{"formula": "tetragonal HfRu₂Si₂", "sg": "I4/mmm, tetragonal", "xc": "r2SCAN+SOC", "cell volume per atom [A^3/atom]": 15.3}
{"formula": "KNaC2", "sg": "Pnma", "case": "Sr substituting for K, 1 in 8", "xc": "TM", "total spin moment m_s of the cell [μB]": 0.994, "largest on-site spin moment [μB]": 0.093}
{"formula": "Ba3Ti2PbO9", "sg": "P-3m1", "case": "neutral Ba vacancy (site 2 of 2), 30-atom cell", "xc": "DFT (r2SCAN)", "avg. 1NN radial relaxation around the defect (+ outward, − inward) [angstrom]": 0.028, "maximum host-atom displacement [angstrom]": 0.163}
{"formula": "MgYRh2Si2", "sg": "C2/m", "xc": "BEEF-vdW", "calculated bandgap [eV]": 0.00}
{"formula": "tetragonal La₂AuGe (110)", "sg": "P4/mmm, tetragonal", "case": "10.3-Å-thick slab", "xc": "MACE-MPA-0 (machine-learned potential)", "surface energy [J m-2]": 0.64}
{"formula": "hexagonal InGaSe₂", "sg": "P-6m2, hexagonal", "case": "neutral In monovacancy (V_In) (next to 1 In and 3 Se), 48-site supercell, all Δμ = 0 relative to the elemental phases", "xc": "r2SCAN+D3(BJ)", "remark": "doubtful", "formation energy [eV]": 2.92}
{"formula": "MnFe₃PtPd", "case": "film, in (110) orientation,, ca. 8 Å thick, in the ordered crystal's own setting, outermost Mn sites occupied by Cr", "xc": "DFT-PBEsol", "remark": "doubtful", "total magnetic moment per atom [μB per atom]": 0.94}
{"formula": "Ce2O2S", "sg": "P-3m1", "case": "(11-20) surface, 3.9 Å film", "xc": "DFT-PBEsol", "surface energy [J m-2]": 1.02}